Crystal, Space group, Method, ρ(300 K) for 8 nm × 8 nm wire from r2SCAN [μΩ-cm]
Dy6Ga3Sn7, P-6, r2SCAN, 45.4
Al3Cu2Dy, P6/mmm, r2SCAN, 32.4
SnNb2Ta, Ama2, r2SCAN, 158.6
Zr4Si7, P-4m2, r2SCAN, 45.9
Ti6Si2P, P-62m, r2SCAN, 22.7
TcMo2, P-3m1, r2SCAN, 30.5
Bi2SmLi, P4/nmm, r2SCAN, 55.3
Al2Sr3Ge2, Immm, r2SCAN, 56.0
Sc4SiPS2, I4/mmm, r2SCAN, 33.9
Cu2CaSi2, I4/mmm, r2SCAN, 17.4
InCa3N, Pm-3m, r2SCAN, 32.8
Mg2Ni9Ge7, P-3m1, r2SCAN, 16.3